Task: estimate the WC result for orthorhombic barium gallium niobium oxide Ba2GaNbO6 in Pmm2 (remark: doubtful).
Answer: hole mass (harmonic mean over directions) 1.361 m_e

Task: estimate the HSE06@PBE result for tetragonal ordered Hf0.5Zr0.5O2 in P-4m2 (+3% uniaxial strain along [110]).
Answer: calculated band gap 5.95 eV

Task: estimate the r²SCAN result for PtPd4CoSi3 in Pm.
Answer: calculated band gap 0.00 eV

Task: estimate the GGA-PBEsol result for monoclinic zirconium vanadium molybdenum silicide ZrVMoSi6 in P2.
Answer: lattice constant a 4.699 Å, lattice constant b 6.498 Å, lattice constant c 4.721 Å, density 5.366 g/cm³, mean distance to the nearest neighbour 2.519 Å and β of the conventional cell 119.2 °

Task: estimate the LDA result for hexagonal ordered Sc0.5Al0.5N in P-6m2 (+3% shear strain between [1-100] and [0001]).
Answer: energy relative to the unstrained cell 5.043 meV/atom and shear stress 4.729 GPa

Task: estimate the revPBE result for cubic Ag3Hg intermetallic in Pm-3m.
Answer: elastic constant C44 44.45 GPa, Poisson's ratio (Hill average) 0.362, longitudinal speed of sound in a polycrystal 3.309 km/s, transverse speed of sound in a polycrystal 1.540 km/s and elastic Debye temperature 192.9 K

Q: What does GGA-PBE give for orthorhombic NbTi3Si2Ge2 in Pmmm (+0.75% uniaxial strain along [001])?
A: The density of states within about 0.2 eV of the Fermi level is 0.633 states/eV per atom, the energy relative to the unstrained cell is 0.415 meV/atom and the uniaxial stress, positive in tension is 0.936 GPa.

Task: estimate the GGA-PBEsol result for tetragonal Cd3SeTe2 in I-4m2 (-1.6% biaxial strain in the (001) plane).
Answer: lattice constant a 4.435 Å, lattice constant c 19.41 Å, density 5.841 g/cm³, mean distance to the nearest neighbour 2.725 Å, shortest distance from Se to its first shell of neighbours 2.660 Å and longest distance from Se to its first shell of neighbours 2.660 Å